Computed values

MoTiC (space group P3m1) was studied in PET-OMat-S (machine-learned potential), where its volume equals 13 Å³/atom.
Within MACE-MPA-0 (machine-learned potential), Bi2Mg2Ca (space group P-3m1) is found to have an energy of formation of -0.5 eV/atom.
a (110)-oriented MnV surface (space group Pm-3m) (film 6.0 angstroms in thickness) was studied in LDA (remark: doubtful), where its mean distance to the nearest neighbour equals 2.386 Å, its distance between the film's outermost nuclei equals 3.953 Å and its shortest distance between two atoms equals 2.346 Å.
The (110) surface of AuCdSb (space group F-43m) (11.8 Å film) was studied in GGA-PBE, where its surface energy equals 0.5 J/m2.
The (001) surface of Ni3In2Bi2 (space group C2/m) (10.5 Å film) was studied in r²SCAN, where its work function equals 3.9 eV.
Within GGA-PBE, a (001)-oriented Nb2TaC3 surface (space group I4/mmm) (film 20.0 angstroms in thickness) is found to have a work function of 3.6 eV.
Within GGA-PBEsol, Si5GeN8 (space group I-4) is found to have a mean electronic relative permittivity of 4.901.
Within PBE+D3(BJ), Mo2SSe2Te (space group P3m1) (under +1.6% of biaxial strain in the (0001) plane) is found to have a lattice constant a of 3.349 Å and a lattice constant c of 12.72 Å.
Within LDA, a (0001) thin film of Ag (thickness of about 7 Å, with substitution of the outermost Ag by Cu) is found to have a density of states within about 0.2 eV of the Fermi level of 0.354 states/eV per atom.
HfZrCN (space group P3m1) was studied in GGA-PBEsol, where its density of states within about 0.4 eV of the Fermi level equals 0.315 states/eV per atom.
Within GGA-PBEsol, a (010)-oriented CuAl2 surface (space group Cmcm) (film 17.5 angstroms in thickness) is found to have a density of states within about 0.2 eV of the Fermi level of 0.349 states/eV per atom.
Within GGA-PBEsol, a (010)-oriented ZnHg2Mg2Te5 surface (space group Cm) (film 9.0 angstroms in thickness) is found to have an electron affinity of 3.9 eV.